Simulation summary

At the PBEsol+D3(BJ) level, ordered Sn0.125Si0.875C (space group No. 216) (remark: doubtful: it includes the strain energy of another functional's geometry) shows a formation energy of -0.10 eV/atom.
According to r2SCAN, SrZn2AlSi (strontium zinc aluminum silicide) (space group No. 107) has a density of 4.585 g/cm³, a mean distance to the nearest neighbour of 2.687 Å, a lattice constant a of 4.289 Å, a lattice constant c of 10.77 Å and a mean distance from the Al site to its 5 nearest neighbours of 2.578 Å.
According to PET-MAD-S 1.6 (machine-learned potential), LaPt3P (lanthanum platinum phosphide) (space group No. 99) (remark: without LO-TO splitting) has a highest zone-center phonon of 359 cm-1.
According to HSE06, MnP-type PdSi ((100)-plane biaxial strain: -1.2%) has a density of states within about 0.2 eV of the Fermi level of 0.202 states/eV per atom and a mean in-plane stress, positive in tension of -3.837 GPa.
At the PET-MAD-S 1.6+D3(BJ) (machine-learned potential) level, Li4NI (space group P4/nmm) shows a formation energy of -0.58 eV/atom.
At the GFN1-xTB (tight binding) level, Ga2AlAs3 (gallium aluminum arsenide) (space group No. 119) shows a volume of 23.2 Å³/atom.
According to HSE06, Ge1 Li2 S3 Se1 Th1 (space group No. 6) (remark: doubtful: the cell and its end members may not have kept one structure) has an energy of mixing from Li2ThGeSe4 and Li2ThGeS4 in the P2/m structure of 6.962 meV/atom.
According to r2SCAN, Ag2 S3 Se1 Si1 Sr1 (space group No. 1) has a transverse speed of sound in a polycrystal of 1.978 km/s and an elastic Debye temperature of 233.0 K.
According to r2SCAN+rVV10, C1 O2 (space group No. 167) (pressurized to 1 GPa) has a computed band gap of 7.36 eV.
According to PBEsol, γ-MoC ((0001)-plane biaxial strain: +2%) (remark: without LO-TO splitting) has a highest zone-center phonon of 587 cm-1.
According to HSE06, C1 Si1 (space group No. 156) (+1.5% uniaxial deformation along [11-20]) has a computed band gap of 2.48 eV. In experiments on unstrained C1 Si1 (4H, P63mc), the band gap is 3.26 eV (300 K).
According to HSE06, ordered CdS0.25Se0.5Te0.25 (space group No. 115) has a computed band gap of 1.34 eV.